Simulation summary

When a Ga atom (bonded to 4 O at 1.80 to 1.90 Å) in a-InGaZnO4 (no defects, quench #8) is calculated with r2SCAN with semicore states (remark: such values missed their lab check; a learned potential made the glass), the C_Q(⁷¹Ga) is 24.5 MHz.